DFT results

According to r²SCAN, Li$_2$AuPS$_4$ [I-4, no. 82] has a m$_e$* in the ab plane of 0.97 mₑ.
According to r2SCAN+rVV10, Ca$_4$NTe$_2$ [I4/mmm, no. 139] has an interband part of Im ε(ω) at a photon energy of 3 eV of 2.0 and an interband part of Im ε(ω) at a photon energy of 5 eV of 12.
At the HSE level, InIr2Te3 [P-3m1] shows a calculated bandgap of 0.00 eV.
According to r2SCAN+U+rVV10, CsTlMoCl6 [P312] has a number of electrons in occupied 5p states per Cs atom of 6.0, a mean energy of the filled cesium 5p states measured from the valence band edge of -7.05 eV, a number of electrons in occupied 6s states per Tl atom of 1.9, a mean energy of the filled thallium 6s states measured from the valence band edge of -3.32 eV, a number of electrons in occupied 6p states per Tl atom of 0.7 and a number of electrons in occupied 4d states per Mo atom of 4.4.
According to r2SCAN+U, Ac$_2$MnFeO$_6$ [Cmmm, no. 65] has a minimum Mn–O interatomic distance of 1.90 Å, a minimum Fe–O interatomic distance of 1.98 Å and a minimum Ac–O interatomic distance of 2.78 Å.
At the r²SCAN level, Ba$_2$MgSbO$_6$ [R-3m, no. 166] shows a density of states at the Fermi level of 0.44 per eV per atom.
At the r²SCAN level, Na3EuF6 [R-3] shows a formation energy relative to the convex hull of 74 meV atom⁻¹, a cohesive energy per atom of 4.38 eV atom⁻¹ and a density ρ of 3.64 g/cm3.
According to r2SCAN+U, Sr2Co2O5 [Cm] has a modulus of elasticity in shear of 36.1 GPa, an elastic modulus of 93.9 GPa, a Poisson ratio of 0.30, a density ρ of 4.96 g/cm3, a modulus of hydrostatic compression of 75.7 GPa and a universal anisotropy factor A$_U$ of 0.28.
According to r²SCAN, Li$_2$YPuS$_4$ [P2/m, no. 10] has a fully spin-polarised energy range at the top of the valence band of 1.54 eV and an energy separation between the spin-up and spin-down conduction band minima of 0.60 eV.
At the r²SCAN level, K2UO2Se2 [C2/m] shows an E$_f$ of -2.25 eV atom⁻¹.
At the r²SCAN level, Ba2Ag3Zn4Sn [P-4m2] shows a number of electrons in occupied 5p states per Ba atom of 6.0, a mean energy of the filled barium 5p states measured from the Fermi level of -13.86 eV, a number of electrons in occupied 4d states per Ag atom of 9.9, a mean energy of the filled silver 4d states measured from the Fermi level of -5.10 eV, a number of electrons in occupied 3d states per Zn atom of 10 and a mean energy of the filled zinc 3d states measured from the Fermi level of -7.50 eV.
At the r²SCAN level, Ca$_2$Pt$_4$Sn$_3$ [Cmce, no. 64] shows a minimum Pt–Sn interatomic distance of 2.68 Å and a minimum Ca–Pt interatomic distance of 3.00 Å.
According to r2SCAN+rVV10, Rb2Ca2SbP [P4mm] has an E$_f$ of -0.96 eV atom⁻¹.
At the r2SCAN+rVV10 level, Cs$_3$Y$_2$PuSe$_6$ [C2/m, no. 12] shows a formation energy relative to the convex hull of 2 meV atom⁻¹, a cohesive energy per atom of 4.55 eV atom⁻¹, a density ρ of 5.50 g/cm3 and a spin-orbit-corrected formation energy per atom of -1.965 eV atom⁻¹.
According to r²SCAN, Li$_3$InF$_6$ [P2$_1$/c, no. 14] has an electron band mass of 0.75 mₑ.
According to r²SCAN, Nb3Si2 [P4/mbm] has a plasma frequency of 4.01 eV, a root-mean-square Fermi velocity of 3.78 ×10⁵ m/s, a figure of merit ρ$_{0λ}$ of 13.1 ×10⁻¹⁶ Ω m², a lowest plasma frequency ω$_p$ of 3.02 eV, a Drude plasma energy (maximum over directions) of 4.42 eV and a ρλ product along the best axis of 11.5 ×10⁻¹⁶ Ω m².